Simulation summary

Nb solute at the Σ11 (332)/[1-10] symmetrical tilt grain boundary of bcc Mo (lowest-energy site, one solute atom per 0.93 nm²) was studied in r2SCAN, where its d_min(Nb-Mo) at the Nb solute equals 2.70 Å, its atoms-in-molecules (AIM) charge of the Nb solute atom equals 0.75 e and its Voronoi volume of the Nb solute equals 18.4 Å3.